{"compound": "Y on Hf's site in a stack of monoclinic HfO2(010) between TiN(001) electrodes", "system": "2.8 Å from the electrode's outer plane at interface 1, at a site bonded to 7 O, 9.4×10¹³ per cm²", "method": "LAK", "remark": "one site in one model", "electrons donated by the defect to the electrode (Bader)": -0.44, "net atomic charge of Y from Bader analysis [e]": 2.26}
{"compound": "V_O defect in a stack of a-Al2O3 sandwiched between Mo(110) electrodes", "system": "in a-Al2O3, 3.3 Å from the outermost atomic plane of the electrode at interface 2, coordinated by 3 Al, 8.9×10¹³ cm⁻²", "method": "HSE06 hybrid DFT", "remark": "one site in one model", "electrons donated by the defect to the electrode (Bader)": 0.90}
{"compound": "O_i in a supercell of amorphous Al2O3 between TiN(001) electrode slabs", "system": "at interface 2, 2.0 Å away from the last atomic plane of the electrode, 8.6×10¹³ cm⁻²", "method": "HSE06 hybrid DFT", "remark": "one site in one model", "electrons donated by the defect to the electrode (Bader)": -1.25, "net atomic charge of O from Bader analysis [e]": -1.51}
{"compound": "substitutional La on the Hf site in the Pt(111)/m-HfO2(010)/Pt(111) metal–insulator–metal stack", "system": "2.3 Å from the electrode surface plane at interface 1, coordinated by 7 O, 9.4×10¹³ cm⁻²", "method": "HSE06 hybrid DFT", "remark": "one site in one model; includes another atom's leaving its site; run without spin", "electrons donated by the defect to the electrode (Bader)": -0.54, "net atomic charge of La from Bader analysis [e]": 2.09}
{"compound": "Nb on Hf's site in a stack of amorphous HfO2 between Ru(0001) electrodes", "system": "2.5 Å from the electrode's outer plane at interface 1, at a site bonded to 5 O + 3 Ru, 10.5×10¹³ per cm²", "method": "HSE06 hybrid DFT", "remark": "one site in one model; run without spin", "electrons donated by the defect to the electrode (Bader)": 0.02, "net atomic charge of Nb from Bader analysis [e]": 2.35}
{"compound": "Si on Zr's site in a stack of orthorhombic Hf0.5Zr0.5O2 between TiN(111) electrodes with 5.6 more O per nm²", "system": "3.2 Å from the electrode's outer plane at interface 2, in the orthorhombic Hf0.5Zr0.5O2, at a site bonded to 6 O, 6.3×10¹³ per cm²", "method": "r2SCAN meta-GGA", "remark": "one site in one model", "electrons donated by the defect to the electrode (Bader)": 0.02, "d(Si–O), shortest bond of the Si atom [Å]": 1.62, "net atomic charge of Si from Bader analysis [e]": 3.31}
{"compound": "F interstitial in an electrode/dielectric/electrode stack of (010)-oriented monoclinic ZrO2 between TiN(001)", "system": "at interface 1, 1.9 Å away from the last atomic plane of the electrode, 9.2×10¹³ cm⁻²", "method": "r2SCAN meta-GGA", "remark": "one site in one model; the defect moves or rebonds away from this site", "electrons donated by the defect to the electrode (Bader)": -0.41, "d(F–Ti), shortest bond of the F atom [Å]": 2.04, "net atomic charge of F from Bader analysis [e]": -0.80}
{"compound": "N_O in the TiN(001)/a-Ta2O5/TiN(001) stack", "system": "2.1 Å from the outermost electrode layer at interface 1, site with 2 Ta + 1 Ti nearest neighbours, areal density 8.6×10¹³ cm⁻²", "method": "HSE06 hybrid DFT", "remark": "one site in one model", "electrons donated by the defect to the electrode (Bader)": -0.32, "net atomic charge of N from Bader analysis [e]": -1.56}
{"compound": "H on O's site in a stack of orthorhombic Hf0.5Zr0.5O2 between W(001) electrodes with 6.0 more O per nm²", "system": "1.2 Å from the outermost electrode layer at interface 1, site with 1 W + 2 Zr nearest neighbours, areal density 7.5×10¹³ cm⁻²", "method": "r2SCAN meta-GGA", "remark": "one site in one model; the defect moves or rebonds away from this site; includes another atom's leaving its site", "electrons donated by the defect to the electrode (Bader)": 0.45, "d(H–W), shortest bond of the H atom [Å]": 1.97, "net atomic charge of H from Bader analysis [e]": -0.52}
{"compound": "an O vacancy in a stack of amorphous SiO2 between Pt(111) electrodes", "system": "1.7 Å from the electrode's outer plane at interface 2, at a site bonded to 2 Pt + 1 Si, 9.9×10¹³ per cm²", "method": "r2SCAN meta-GGA", "remark": "one site in one model", "electrons donated by the defect to the electrode (Bader)": 1.00, "shortest interatomic distance across the vacancy (Si–Pt) [Å]": 2.33}
{"compound": "F substituting for O in a stack of amorphous Al2O3 sandwiched between W(110) electrodes, with 6.2 nm⁻² of excess O", "system": "in a-Al2O3, 8.6 Å from the outermost atomic plane of the electrode at interface 1, coordinated by 3 Al, 8.8×10¹³ cm⁻²", "method": "LAK", "remark": "one site in one model; unstable Bader basins", "electrons donated by the defect to the electrode (Bader)": 0.50, "net atomic charge of F from Bader analysis [e]": -0.93}
{"compound": "H on O's site in a stack of monoclinic HfO2(001) between TaC(001) electrodes", "system": "1.9 Å from the electrode's outer plane at interface 1, at a site bonded to 2 Hf + 1 Ta, 7.5×10¹³ per cm²", "method": "LAK", "remark": "one site in one model; includes another atom's leaving its site", "electrons donated by the defect to the electrode (Bader)": 0.45, "net atomic charge of H from Bader analysis [e]": -0.65}
{"compound": "La_Si in the W(110)/a-SiO2/W(110) stack with 1.8 excess O per nm²", "system": "3.0 Å from the electrode surface plane at interface 1, coordinated by 4 O, 8.8×10¹³ cm⁻²", "method": "DFT (PBEsol)", "remark": "one site in one model; the defect moves or rebonds away from this site; includes another atom's leaving its site", "electrons donated by the defect to the electrode (Bader)": -0.37, "net atomic charge of La from Bader analysis [e]": 2.06}
{"compound": "La_Si in the Ru(0001)/a-SiO2/Ru(0001) stack with 1.1 excess O per nm²", "system": "2.8 Å from the electrode surface plane at interface 1, coordinated by 4 O, 10.5×10¹³ cm⁻²", "method": "DFT (PBEsol)", "remark": "one site in one model; includes another atom's leaving its site", "electrons donated by the defect to the electrode (Bader)": -0.27, "net atomic charge of La from Bader analysis [e]": 2.04}
{"compound": "La on Hf's site in a stack of amorphous HfO2 between Ti3AlC(001) electrodes", "system": "2.7 Å from the electrode's outer plane at interface 1, at a site bonded to 1 Al + 5 O, 7.2×10¹³ per cm²", "method": "HSE06 hybrid DFT", "remark": "one site in one model; run without spin", "electrons donated by the defect to the electrode (Bader)": -0.15, "net atomic charge of La from Bader analysis [e]": 2.04}
{"compound": "La_Si in the Mo(110)/a-SiO2/Mo(110) stack with 1.8 excess O per nm²", "system": "in a-SiO2, 3.9 Å from the outermost atomic plane of the electrode at interface 1, coordinated by 4 O, 8.9×10¹³ cm⁻²", "method": "DFT (PBEsol)", "remark": "one site in one model; the defect moves or rebonds away from this site", "electrons donated by the defect to the electrode (Bader)": -0.39, "net atomic charge of La from Bader analysis [e]": 2.12}
{"compound": "interstitial O in a stack of amorphous HfO2 and amorphous SiO2 between TiN(001) electrodes with 1.7 more O per nm²", "system": "2.0 Å from the electrode's outer plane at interface 1 (with the amorphous HfO2), 8.6×10¹³ per cm²", "method": "r2SCAN meta-GGA", "remark": "one site in one model; the defect moves or rebonds away from this site", "electrons donated by the defect to the electrode (Bader)": -0.98, "d(O–Ti), shortest bond of the O atom [Å]": 2.02, "net atomic charge of O from Bader analysis [e]": -1.34}
{"compound": "substitutional Al on the Hf site in the Mo(110)/m-HfO2(010)/Mo(110) metal–insulator–metal stack", "system": "2.9 Å from the outermost electrode layer at interface 1, site with 1 Mo + 5 O nearest neighbours, areal density 9.4×10¹³ cm⁻²", "method": "HSE06 hybrid DFT", "remark": "one site in one model; includes another atom's leaving its site", "electrons donated by the defect to the electrode (Bader)": -0.47, "net atomic charge of Al from Bader analysis [e]": 2.57}
{"compound": "Cl_O in the Ru(0001)/a-Al2O3/Ru(0001) stack", "system": "2.0 Å from the outermost electrode layer at interface 1, site with 2 Al + 1 Ru nearest neighbours, areal density 10.5×10¹³ cm⁻²", "method": "HSE06 hybrid DFT", "remark": "one site in one model; the defect moves or rebonds away from this site; run without spin", "electrons donated by the defect to the electrode (Bader)": 0.70, "net atomic charge of Cl from Bader analysis [e]": -0.53}
{"compound": "an O vacancy in a stack of amorphous Al2O3 between TaN(001) electrodes with 4.8 more O per nm²", "system": "4.1 Å from the electrode's outer plane at interface 1, in the amorphous Al2O3, at a site bonded to 3 Al, 8.0×10¹³ per cm²", "method": "r2SCAN meta-GGA", "remark": "one site in one model", "electrons donated by the defect to the electrode (Bader)": 0.01, "shortest distance across the vacancy, Al-Al [Å]": 3.03}
{"compound": "Al occupying one Hf site in a monoclinic HfO2(010) stack with W(110) top and bottom electrodes and extra O at an areal density of 5.6 nm⁻²", "system": "6-fold O-coordinated site in m-HfO2, 3.0 Å from the electrode's outermost plane at interface 1, 9.4×10¹³ cm⁻²", "method": "DFT (PBEsol)", "remark": "one site in one model", "electrons donated by the defect to the electrode (Bader)": -0.38, "net atomic charge of Al from Bader analysis [e]": 2.54}